DFT results

With r²SCAN, we obtain for Ga4SnSb2Te (Fmm2) (+2.4% biaxial strain in the (001) plane) a volume per atom of 30.2 Å^3/atom.